With RPBE//rev-vdW-DF2, we obtain for the reaction Ni(EtCp)2(g) + 5 chd(g) → Ni(s) + 2 EtCpH(g) + 5 C6H6(g) + 4 H2(g) (EtCpH: 1-ethylcyclopentadiene, chd: 1,3-cyclohexadiene) (remark: this method missed its lab check, putting depositions too far uphill) an electronic reaction energy of -2.42 eV, a reaction free energy with each gas at 1 bar (200 °C) of -6.09 eV, a reaction free energy with each gas at 1 bar (300 °C) of -6.67 eV and a reaction free energy with each gas at 1 bar (400 °C) of -7.27 eV.

Calculations on the reaction Ru(Me-amd)2(CO)2(g) → Ru(s) + 2 CH3CHNCH3(g) + CH2NH(g) + HCN(g) + 2 CO(g) (Me-amd: N,N'-dimethylacetamidinate) with RPBE//rev-vdW-DF2 (remark: this method missed its lab check, putting depositions too far uphill) yield an electronic reaction energy of 3.46 eV, a reaction free energy with each gas at 1 bar (200 °C) of -0.62 eV, a reaction free energy with each gas at 1 bar (300 °C) of -1.37 eV and a reaction free energy with each gas at 1 bar (400 °C) of -2.12 eV.

Calculations on the reaction ZrF4(g) + 4 SiH3N(CH3)2(g) → ZrSi2(s) + 4 CH3NCH2(g) + 2 SiF2(g) + 8 H2(g) with r2SCAN+rVV10//rev-vdW-DF2 (remark: this method missed its lab check, putting depositions too far uphill) yield an electronic reaction energy of 9.01 eV, a reaction free energy with each gas at 1 bar (200 °C) of 2.64 eV, a reaction free energy with each gas at 1 bar (300 °C) of 1.52 eV and a reaction free energy with each gas at 1 bar (400 °C) of 0.39 eV.

Calculations on the reaction Co(CH2CHCH2)(CO)3(g) + 1/4 chd(g) → Co(s) + 3/4 C6H6(g) + 3 CO(g) + 5/4 H2(g) (chd: 1,3-cyclohexadiene) with optB88-vdW//rev-vdW-DF2 (remark: this method missed its lab check, putting depositions too far uphill) yield an electronic reaction energy of 2.24 eV, a reaction free energy with each gas at 1 bar (200 °C) of -0.48 eV, a reaction free energy with each gas at 1 bar (300 °C) of -0.96 eV and a reaction free energy with each gas at 1 bar (400 °C) of -1.44 eV.